Calculated properties

Q: What does DD-RSH-CAM give for Ruddlesden-Popper Ca3O7Ti2?
A: The computed excess of the least direct gap over the band gap by DD-RSH-CAM is 0.06 eV.

Task: estimate the DD-RSH-CAM with spin-orbit coupling result for GeNaO5Ta [C2/c].
Answer: computed excess of the least direct gap over the band gap by DD-RSH-CAM 0.00 eV

Q: What does DD-RSH-CAM with spin-orbit coupling give for F7PaRb2 [C2/c]?
A: The computed excess of the least direct gap over the band gap by DD-RSH-CAM is 0.00 eV.

Task: estimate the DD-RSH-CAM with spin-orbit coupling result for N3SrW [P2_1/c].
Answer: computed excess of the least direct gap over the band gap by DD-RSH-CAM 0.30 eV